Computed values

Calculations on a neutral missing Ti atom in rhombohedral Ti6NO (space group R-3) (supercell of 32 atoms) with r2SCAN yield an average DOS within approximately ±0.4 eV of the Fermi level of 0.737 states/eV per atom.